When MgSbF$_5$ [P-1] is calculated with r2SCAN+rVV10, the ΔE$_f$ is -3.02 eV/atom.

We ran DFT (r2SCAN) on Ru3ZnSi2 [P-3m1] and found that its mean atomic volume is 12.6 Å³ per atom.

When ScNiCu [Pnma] (spin-orbit: if heavy) is calculated with linear response in r2SCAN, the EPC constant λ is 0.33.

When MnGe$_2$Te$_4$ [R-3m] is calculated with Meep, on r2SCAN, the extinction ratio of the wire grid at 365 nm is 34.8 dB and the optical transmission through the wire-grid polarizer (WGP) at 365 nm is 64 %.

We ran DFT (r2SCAN) on Pb$_3$TiO$_5$ [P2$_1$] and found that its high-frequency dielectric constant ε$_∞$ (r2SCAN) is 5.29.

We ran a fit to the RPA's screening (on r2SCAN's bands) on Ga$_2$SiS [I-42d] and found that its inverse screening length is 1.21 Å⁻¹.

When Sr$_2$Rh$_{12}$Bi$_7$ [P-6] is calculated with r2SCAN, for the best-conducting or the mean polarisation (remark: above a zero of ε1 at 0.74 eV that is too damped to count), the lowest plasmon energy (best-conducting or mean polarization) is 13.99 eV.

When Ba$_3$Ge$_2$N$_2$(101) [P2$_1$/m] is calculated with DFT (r2SCAN), the work function is 2.27 eV.

We ran r2SCAN+rVV10 on Ca$_3$Bi$_2$O(130) [Cmcm] and found that its work function is 3.83 eV.

We ran DFT (r2SCAN) on orthorhombic CaNbO$_3$(001) and found that its work function is 2.81 eV.

When Mg$_2$HgSe$_3$ [Cc] is calculated with phonons at Γ and the response to a field (r2SCAN+rVV10), the DC dielectric constant specified in the AMSET settings is 10.0 and the effective polar optical phonon energy ħω_po is 20 meV.

We ran hybrid DFT (HSE06) on Mg$_4$CdS$_5$ [I-4m2] and found that its net magnetic moment μ is 0.00 μB per atom.

We ran DFT (r2SCAN) on luzonite-type InGa$_3$P$_4$ and found that its shear modulus of elasticity is 50 GPa and its Young's modulus of elasticity is 124 GPa.

When KLaTa$_2$O$_7$ [Amm2] is calculated with hybrid DFT (HSE06), the net magnetic moment μ is 0.00 μB per atom.

We ran r2SCAN+rVV10 on CsNdZnTe$_3$ [Cmcm] and found that its K$_0$ is 21 GPa.

When Sb$_3$Se$_2$S [P-3m1] is calculated with vdW-DF-cx, the ΔE$_f$ is -0.22 eV/atom.